Simulation summary

LiSc2TaN4 in Pbca by r2SCAN meta-GGA → total magnetic moment per atom 0.00 μB per atom
hexagonal molybdenum mononitride in #194 by r2SCAN meta-GGA → total magnetic moment per atom 0.00 μB per atom